Compound, Space group, Case, Theory, Nearest-neighbor distance averaged over all atoms [Å], Shortest bond length from Si to its first coordination sphere [Å], Distance from silicon to the furthest atom in its first coordination sphere [Å]
monoclinic ordered PtCoGe0.5Si1.5, "Pm, No. 6", +5.4% shear strain between [001] and [010], r²SCAN, 2.312, 2.250, 2.845